Computed values

transition-state theory on r2SCAN+rVV10 run on clean tungsten (110) surface, reaction Ru(tmm)(CO)3 → C7H5O3Ru* + H* (by C-H scission; Ru(tmm)(CO)3 = tricarbonyl(trimethylenemethane)ruthenium) at a full inhibitor layer of (dimethylamino)trimethylsilane (bound by SiMe3(NMe2) → SiC5H14N* + ½ H2; 2.0 per nm²), less one molecule per cell,, 1.48 nm² cell, gas at 10 Pa (remark: not checked against measurements; with estimated vibrations) finished: log10 of the net turnover frequency in s⁻¹ at 150 °C, neglecting competing reactions = 4.2, log10 of the net turnover frequency in s⁻¹ at 250 °C, neglecting competing reactions = 4.2, log10 of the net turnover frequency in s⁻¹ at 350 °C, neglecting competing reactions = 4.1
PBEsol run on monoclinic (P21/c) Hf0.5Zr0.5O2 with Al on 6.25% of the cation sites, Si on 3.12% of the cation sites and compensating vacancies on 1.56% of the O sites, stress-free, one quasi-random Zr15Hf14Al2SiO63 cell (remark: not checked against measurements; the polar phase is strongly distorted) finished: energy relative to the polar orthorhombic Pca2_1 phase = -39.4 meV per formula unit
r2SCAN + Landauer transport run on Ti-decorated Σ3 (111)[1-10] STGB of BCC Mo, substituting for Mo, 1.45 solute atoms per nm² (remark: this method missed its lab check on pure metals' clean boundaries; the solute hardly binds there; the solute's site lies off the boundary plane; may not be converged) finished: added area-specific resistance vs. the undoped boundary = -0.009 fΩ m², RA = 0.777 fΩ m², 1 − T̄ (T̄ = mean electron transmission probability) = 48.5 %, Landauer conductance per unit area = 0.6235 ×10¹⁵ S/m²
r2SCAN+rVV10//rev-vdW-DF2 run on elementary step HI* + O* → OH* + I* on NbSi2(10-12) with Si termination (remark: not checked against measurements; the surface itself rearranges) finished: surface reaction energy ΔE, each adsorbate in its own cell = -1.32 eV
HSE06 on r2SCAN geometries run on amorphous mixed oxide of indium, gallium and zinc in the atomic proportions 5:1:6, O atom (bonded to 3 In and 1 Ga at 1.87 to 2.61 Å), defect-free, quenched sample 1 (remark: such values missed their lab check; a learned potential made the glass) finished: ¹⁷O C_Q = 3.62 MHz
r2SCAN+rVV10 run on (101) face of alpha-cristobalite SiO2 carrying 4.9 hydroxyls per square nanometre as single silanols, surface O atom (bonded to Si, and to Si of the adsorbate; 0.1 Å above the adsorbate-free surface's top heavy atom) beside the adsorbed product of the step O-SiH2(NEt2)* + N2O → O-SiH(NEt2)(OH)* + N2 (earlier: SiH2(NEt2)2 binds at O-H and loses NEt2 as HNEt2), coverage 0.61 per nm² (remark: the product may have lower forms) finished: O-Si bond distance = 1.60 Å, r(O_surf–Si_ads) = 1.62 Å
RPBE run on Ni [Fm-3m], interstitial H, in the lowest form on its migration path finished: local magnetic moment on the solute atom = 0.0 μ_B, total magnetization change on defect formation = -0.6 μ_B
CCSD(T)//ωB97X-D3(BJ) run on the gas-phase dissociative electron attachment e⁻ + SbCl2 → SbCl + Cl⁻ (remark: not checked against measurements) finished: thermodynamic threshold energy at 0 K = -0.38 eV